First-principles data

## Cs2TlBiF6 in No. 225
r2SCAN results
electrons per atom (filled shells, Bi 6s): 1.8
band centre from the valence band top (filled shells, Bi 6s): -8.61 eV
electrons per atom (filled shells, Bi 6p): 1.0
band centre from the valence band top (filled shells, Bi 6p): -5.46 eV
electrons per atom (filled shells, F 2p): 5.7
band centre from the valence band top (filled shells, F 2p): -4.11 eV

## Ba4Y2Fe2O11 in No. 26
r²SCAN+U results
elastic constant (C11): 211 GPa
elastic constant (C12): 66.5 GPa
elastic constant (C13): 67.2 GPa
elastic constant (C22): 152 GPa
elastic constant (C23): 54.1 GPa
elastic constant (C33): 183 GPa